Calculated properties

formula, case, method, remark, ¹⁷O Fermi contact term [MHz], anisotropic ¹⁷O hyperfine coupling constant b (A∥ = a + 2b) [MHz], ¹⁷O quadrupolar coupling constant CQ [MHz], net spin within the atom's Voronoi cell [electrons]
zircon (ZrSiO4), "complex of an O vacancy and an O vacancy, charge -1, spin 1/2, about C2 symmetry, nucleus: O with 1 Si at 1.64 Å and 2 Zr at 2.12 to 2.23 Å, 2.23 Å from the atom with the most spin, mean of 2 alike", PBEsol on HSE06 geometries, this charge is never the stable one, 0.83, -1.58, -2.90, 0.025